First-principles data

| formula | symmetry | theory | volumetric mass density [g/cm3] | E_hull (compound itself excluded from the hull) [meV per atom] | DOS(E_F) [per eV per atom] |
|---|---|---|---|---|---|
| Hf3AlB8 | P6/mmm | DFT-LDA | 9.73 | 47 | 0.13 |